monoclinic ZrO2 (P21/c), Al on Zr's site next to a vacancy of O, charge +1, on the O site with 3 Zr at 2.05 to 2.16 Å, atom: Zr with 6 O at 2.04 to 2.22 Å, 2.3 Å from the defect | r2SCAN ΔSCF (remark: such values missed their lab check, which had only other elements) | core-level Zr 3d binding-energy shift (relative to the perfect crystal) 0.33 eV | initial-state part of the Zr 3d shift (relative to the perfect crystal) 0.33 eV | final-state (screening) part of the Zr 3d shift (relative to the perfect crystal) 0.00 eV
orthorhombic Hf0.5Zr0.5O2(100) on amorphous SiO2, Zr atom (bonded to 7 O at 2.03 to 2.50 Å; 3.0 Å from the defect's centre; 3.6 Å into the orthorhombic Hf0.5Zr0.5O2 from the interface) at interstitial H (charge +1; 4.0 Å into the orthorhombic Hf0.5Zr0.5O2 from the interface) in a stack | r2SCAN ΔSCF on HSE06 geometries (remark: atoms' shifts narrowly missed their lab check; one small model of the interface; the alloy is an ordered stand-in) | core-level Zr 3d binding-energy shift (relative to the mean line inside the orthorhombic Hf0.5Zr0.5O2 without the defect) 0.07 eV
amorphous ZrO2 on amorphous Al2O3, Zr atom (bonded to 6 O at 2.01 to 2.45 Å; 2.2 Å from the defect's centre; 2.8 Å into the amorphous ZrO2 from the interface) at an O vacancy (charge 0; 1.7 Å into the amorphous ZrO2 from the interface) in a stack | r2SCAN ΔSCF on HSE06 geometries (remark: atoms' shifts narrowly missed their lab check; one small model of the interface) | core-level Zr 3d binding-energy shift (relative to the mean line inside the amorphous ZrO2 without the defect) -0.45 eV
ordered Hf₀.₅Zr₀.₅O₂ (Pc), interstitial H atom paired with the O vacancy, polar orthorhombic phase, Hf and Zr in alternate (001) planes, charge -1, on the O site with 2 Hf at 2.13 to 2.25 Å and 2 Zr at 2.13 to 2.26 Å, atom: Zr with 1 H at 2.08 Å and 6 O at 2.13 to 2.26 Å, 2.0 Å from the defect | r2SCAN ΔSCF (remark: such values missed their lab check, which had only other elements) | core-level Zr 3d binding-energy shift (relative to the perfect crystal) -1.63 eV | initial-state part of the Zr 3d shift (relative to the perfect crystal) -0.80 eV | final-state (screening) part of the Zr 3d shift (relative to the perfect crystal) -0.83 eV